Computed values

[PBEsol (partly with r²SCAN force constants) + T-matrix and Boltzmann transport] rutile germanium dioxide, H interstitial defect, defect charge +1, conc. 1E20 cm-3, w/o free-carrier scattering, directional avg. (remark: the same calculation in r2SCAN missed its lab check on dopants that give free carriers; the defect's scattering is probably a little low): reduction of the lattice thermal conductivity at 300 K = 8.4 %, added thermal resistivity at 300 K = 2.0 m K/kW
[r²SCAN + T-matrix and Boltzmann transport] rutile tin dioxide, As replacing O, q = +5, As relaxed off-site to a vacancy–interstitial-like geometry, no electron–phonon scattering, defect density 1e20 cm⁻³ (remark: this method missed its lab check on dopants that give free carriers; its structure depends on the supercell's size): mean phonon-defect scattering rate from the mass change alone (1.5 THz) = 0.22 ns⁻¹, mean phonon-defect scattering rate from the mass change alone (2 THz) = 0.83 ns⁻¹, mean phonon-defect scattering rate from the mass change alone (3 THz) = 19 ns⁻¹, mean phonon-defect scattering rate from the mass change alone (4 THz) = 15 ns⁻¹, mean phonon-defect scattering rate from the mass change alone (6 THz) = 24 ns⁻¹, mean phonon-defect scattering rate from the mass change alone (8 THz) = 27 ns⁻¹
[HSE06 on r²SCAN geometries] a-In-Zn-O (cation ratio In:Zn = 1:5), O atom (bonded to 4 Zn; 3.27 Å from the defect) at interstitial H (charge -1; as a hydroxyl; nearest metals Zn at 2.4 Å, Zn at 2.5 Å, Zn at 2.7 Å, Zn at 2.8 Å and In at 2.8 Å) (remark: such values missed their lab check; a learned potential made the glass; it may ionize in a larger cell; metals trap two of the electrons, and in HSE06 such forms are almost never as stable as charge +1; includes a lasting rearrangement of the glass): quadrupole coupling C_Q of ¹⁷O = 2.66 MHz
[rev-vdW-DF2//r²SCAN+rVV10] clean titanium (0001) surface, reaction SiMe3(NMe2) → SiMe3* + NMe2* (dissociative adsorption), surface supercell of 1.19 nm² (remark: not checked against measurements; its electronic state is in doubt; r2SCAN+rVV10's magnetism here may be an artefact): reaction energy (from the separated reactants to the product) = -2.18 eV, reaction energy (from the separated reactants to the product, at the best site found) = -2.12 eV
[HSE06] 4H-SiC with SiO2 films on its polar faces, Si atom (bonded to 2 O at 1.56 to 1.59 Å and 1 C at 1.79 Å; 2.1 Å from the defect's centre; 1.0 Å into the amorphous SiO2 from the interface at the C face (000-1) of 4H-SiC) at an O vacancy (charge +2; 2.5 Å into the amorphous SiO2 from the interface at the C face (000-1) of 4H-SiC) in a stack (remark: one small model of the interface; atoms move off their sites): intrinsic-atomic-orbital (IAO) charge of Si (ground state) = 1.63 e
[r2SCAN] zinc blende gallium arsenide, Ga–Ga complex (Ga(As)–Ga(As)), charge -2, atom: Ga with 4 Ga at 2.37 to 2.50 Å, part of the defect: Bader charge of Ga (ground state) = -0.03 e, change in the Bader charge of Ga (from the perfect crystal) = -0.70 e
[r²SCAN on HSE06 geometries] wurtzite AlN [P63mc], B on Al's site next to Mg on Al's site, charge +1, spin 1, about Cs symmetry: net spin on all the Al atoms = 0.00 electrons, net spin on all the B atoms = 0.00 electrons, net spin on all the Mg atoms = 0.02 electrons, net spin on all the N atoms = 1.99 electrons
[LAK on r²SCAN geometries] amorphous Ga-Zn oxide (Ga:Zn = 2:1), Zn atom (bonded to 5 O; to 4 O without the defect; 3.10 Å from the defect) at interstitial H (charge -1; as a hydroxyl; nearest metals Ga at 2.2 Å, Ga at 2.2 Å, Zn at 2.4 Å, Ga at 2.9 Å and Ga at 3.1 Å) (remark: such values missed their lab check; a learned potential made the glass; metals trap two of the electrons): quadrupole coupling C_Q of ⁶⁷Zn = 22.0 MHz
[TASK] V_O–N complex near the a-ZrO2/a-SiO2 interface, depth in a-ZrO2 = 0.3 Å, relative to interface 1 (remark: one site in one model; the glass itself may hold the carrier; the defect moves or rebonds away from this site; includes a wider rearrangement of the stack; the same calculation in HSE06 missed its lab check): transition level above valence band of amorphous ZrO2 (+3/+1) = 0.78 eV
[PBEsol] Ru [P63/mmc], randomly placed W atoms on Ru sites, 6.2 per 100 lattice sites: typical distance from W to the nearest W = 3.59 Å, typical distance from W to the nearest Ru = 2.63 Å, typical distance from Ru to the nearest Ru = 2.62 Å
[r²SCAN with HSE06 band edges] MgZn3Se4 [P-43m, cubic], Co interstitial defect, ordered alloy (remark: a lower state may be missing): zero phonon line (electron capture at charge +2) = 1.95 eV, relaxation energy (electron capture at charge +2) = 0.50 eV, emission width at 300 K (electron capture at charge +2) = 0.39 eV
[r²SCAN ΔSCF on r²SCAN+rVV10 geometries] bare Pd(111) slab, W atom (in F5W; bonded to 5 F, and to 3 Pd of the surface) of the adsorbed product of the step WF6 → WF5* + F*, surface concentration Γ = 0.95 nm⁻² (remark: its lab check passed, but had no case like this; its calibration, in a metal, may not carry over; the product may have lower forms; less sure for a transition metal in a compound): core-level W 4f7/2 binding energy (from the Fermi level, calibrated to one measured line) = 34.31 eV
[PBEsol] β-Si3N4(0001) with 6.0 NH2 and 6.0 NH per nm², band of the antisymmetric Si-N stretch of N bonded to Hf and two Si (one mode per cell) at the reacting site before the step N-HfCl(NH2)2* + NH3 → N-Hf(NH2)3* + HCl (earlier: HfCl4 binds at N-H and loses Cl as HCl, then NH3 replaces the grafted group's Cl with NH2, releasing HCl (twice)), 1.5 nm² cell (remark: not checked against measurements; rough, from few k-points): infrared intensity (per cell, summed over both in-plane directions) = 860 km/mol
[r2SCAN] amorphous In-Ga-Zn oxide (In:Ga:Zn = 2:1:3), O atom (bonded to 2 Ga and 2 Zn; 3.20 Å from the defect) at interstitial H (charge +1; as a hydroxyl; nearest metals Zn at 2.3 Å, Zn at 2.5 Å, Zn at 2.5 Å, Zn at 2.6 Å and Ga at 2.8 Å) (remark: such values missed their lab check; a learned potential made the glass; the sign means little, as η is near 1): quadrupole coupling C_Q of ¹⁷O = -2.83 MHz, field-gradient asymmetry η = 0.95
[r2SCAN] GaAl7N8 [Cm, monoclinic], vanadium replacing Al, chemically ordered alloy, 4b site, 4 N neighbors, mean bond length 1.89 Å: local moment on the V atom (charge -1, in its PAW sphere) = 2.39 μB
[r2SCAN] Au on W's site in amorphous W39Si23N38, mean over sites (remark: not checked against measurements; a learned potential made the glass; sites were chosen for an easy hop of the host's atom): barrier to hop into a neighbouring W vacancy = 1.52 eV
[rev-vdW-DF2] hydroxyl-terminated monoclinic HfO2(-111) with 2.3 terminal and 2.3 bridged OH per nm², band of the O-H stretch of OH bonded to Hf and Ru (one mode per cell) at the reacting site after the step O-H* + Ru(EtCp)(dmpd) → O-Ru(EtCp)* + Hdmpd (dmpd = 2,4-dimethylpentadienyl), simulation cell of 1.3 nm² (remark: not checked against measurements; the product may have lower forms): infrared intensity (per cell, field normal to the surface) = 2.4 km/mol
[PBEsol on HSE06 geometries] rutile TiO2 [P42/mnm], vanadium (V, which isn't a vacancy) on Ti's site, charge -1, spin 1, about D2h symmetry, nucleus: V with 6 O at 2.00 to 2.01 Å, part of the defect and with the most spin (remark: not checked against measurements): quadrupole coupling eQVzz/h of ⁵¹V = 6.01 MHz
[PBEsol] substitutional Ni_Si at the coincidence-site interface of C54-structure TiSi2(001) with 3C-SiC(111) terminated by Si, 1 solute per 0.59 nm², 3:7 surface-cell coincidence, twist 10.7°, SiC strain 1.6% and 1%, axes set so that a < b < c (remark: the same calculation in r2SCAN missed its lab check; an idealized interface, with no sites tried inside the SiC; includes a transfer of charge that parted faces wouldn't have): Rice-Wang change in the work of separation per solute atom (negative if embrittling) (solute on the SiC fracture surface) = 2.06 eV
[HSE06 ΔSCF on r²SCAN+rVV10 geometries] hydroxyl-terminated α-Al2O3(0001) at a bridging OH coverage of 15.3 nm⁻², Al atom (in AlBr; bonded to Br, and to 3 O of the surface) of the adsorbed product of the step O-H* + O-AlBr2* → (O)2AlBr* + HBr (earlier: AlBr3 monomer binds at O-H and loses Br as HBr), surface concentration Γ = 0.73 nm⁻² (remark: its lab check passed, but had no case like this; the product may have lower forms): core-level Al 2p3/2 binding-energy shift (relative to the substrate's own line) = 0.40 eV
[r²SCAN+rVV10] MgF2(110), top Mg atom (originally bonded to 5 F) carrying 1 en (en = ethylenediamine), 1.58 nm² cell: Bader charge of the Mg atom = 1.78 e, total Bader charge of the ligands = 0.07 e, outward displacement of the Mg atom = 0.10 Å, length of the Mg atom's shortest bond to the surface = 1.97 Å, number of the Mg atom's remaining bonds to the surface = 5
[BEEF-vdW on rev-vdW-DF2 geometries] bare tetragonal SrTiO3(001), SrO-ended, ordered monolayer of the carboxylic acid C11H5F17O2 (R-COOH → RCOO* + H*, R = 1H,1H,2H,2H-perfluorodecyl, H* on a surface anion) (remark: this kind of calculation missed its lab check): packing density with the lowest energy per molecule (out of 1.65, 2.2 and 3.3) = 1.65 molecules/nm²
[optB88-vdW//rev-vdW-DF2] Al(N(CH3)2)2(ads) + CuI(ads) → Al(N(CH3)2)2I(ads) + Cu(ads) on η2-CuAl(001) with mixed Al/Cu termination, axes b < c < a (remark: the same calculation in rev-vdW-DF2 missed its lab check): activation barrier from the separately adsorbed reactants = 0.77 eV
[r²SCAN with semicore states] amorphous In-Ga-Zn oxide (In:Ga:Zn = 1:1:2), O atom (bonded to 1 Ga and 2 Zn at 1.82 to 1.93 Å), defect-free, quenched sample 7 (remark: such values missed their lab check; a learned potential made the glass): quadrupole coupling C_Q of ¹⁷O = 5.19 MHz
[ωB97M-V/SMD//B3LYP-D4] aqueous OH⁻ etching of the Si-O bond of Si(OH)3-OH, extra explicit waters: 4, etchant: 1 M, mechanism: associative (remark: this method missed its lab check): Gibbs energy barrier at 25 °C (largest rise from the reactants or any minimum reached first) = 49.4 kJ/mol, log10 of the Eyring rate per bond in s⁻¹ (25 °C, 1 mol/L of etchant) = 4.1, log10 of the second-order Eyring rate constant per bond in L mol⁻¹ s⁻¹ (25 °C, dilute limit) = 6.0
[r²SCAN+rVV10] vacancy-compensated Zn-doped Hf0.5Zr0.5O2 in the antipolar Pbca structure, 3.12% Zn on cation sites, 1.56% V_O on O sites, film constrained in plane to the (001) net of the polar phase, biaxially strained by +2%, own lowest-energy orientation, alloy modeled by one Zr16Hf15ZnO63 SQS (remark: not checked against measurements): energy relative to the polar Pca21 film = -21.7 meV per formula unit
[HSE06 ΔSCF on r²SCAN geometries] amorphous In-Ga-Zn oxide (In:Ga:Zn = 1:3:6), O atom (of a hydroxyl; neighbours Ga at 1.86 Å (which has 4 O), Zn at 1.97 Å (4 O); H at 1.018 Å; 1.02 Å from the defect) at interstitial H (charge +1; as a hydroxyl; nearest metals Ga at 2.2 Å, Zn at 2.3 Å, Zn at 2.3 Å, Zn at 2.7 Å and Zn at 2.8 Å) (remark: a learned potential made the glass; includes a lasting rearrangement of the glass; without the cell's charged background, about 0.2 eV higher per unit of positive charge): core-level O 1s binding-energy shift (relative to its element's mean in the defect-free film) = 1.18 eV
[r2SCAN] Ni2Si [Pnma], (001) surface, Co2Si-type structure, axes b < a < c, 21.0 Å slab, relaxed in the 1×1 cell, cut between atomic planes 0.63 Å apart, with Ni outermost on both sides: work function = 4.7 eV; vs observed: Ni2Si (Pnma): work function = 4.94 eV
[PBEsol ΔSCF on r²SCAN geometries] bixbyite yttrium oxide, Ge–Zr complex (Ge(Y)–Zr(Y)), charge -2, on the Y site with 6 O at 2.25 to 2.33 Å and the Y site with 6 O at 2.28 Å, atom: O with 1 Zr at 1.97 Å and 2 Y at 2.21 to 2.32 Å, 2.0 Å from the defect (remark: such values missed their lab check): core-level O 1s binding-energy shift (relative to the perfect crystal) = -0.87 eV
[PW6B95-D3(BJ)//ωB97X-D3(BJ)] HfCl4 + CH3CH(CH3)OH → Hf(CH3CH(CH3)O)Cl3 + HCl (protonolysis, gas phase) (remark: the same calculation in ωB97M-V missed its lab check on activation energies): activation enthalpy at 298 K (from separated reactants, singlet path) = -5.2 kJ/mol
[HSE06 on r²SCAN+rVV10 geometries] tetragonal (P42/nmc) HfO2 with Gd on 6.25% of the cation sites and compensating vacancies on 1.56% of the O sites, clamped to the polar phase's (111) plane at +2% biaxial strain, in its own lowest orientation, one quasi-random Hf30Gd2O63 cell (remark: not checked against measurements; the tetragonal cell is distorted, and is tetragonal only on average; 4f levels left out): highest filled level relative to the polar Pca21 film's (aligned at the anions) = -0.02 eV, lowest empty level relative to the polar Pca21 film's (aligned at the anions) = 0.94 eV
[binary-encounter-Bethe (BEB) theory on G0W0 levels//ωB97X-D3(BJ)] gaseous AlCl2(SMe), name: dichloro(methanethiolato)aluminium (remark: not checked against measurements): electron-impact ionization rate coefficient (Maxwellian electrons, kT = 2 eV) = 3.7e-16 m³/s, electron-impact ionization rate coefficient (Maxwellian electrons, kT = 3 eV) = 3.3e-15 m³/s, electron-impact ionization rate coefficient (Maxwellian electrons, kT = 5 eV) = 2.3e-14 m³/s, electron-impact ionization rate coefficient (Maxwellian electrons, kT = 10 eV) = 1.2e-13 m³/s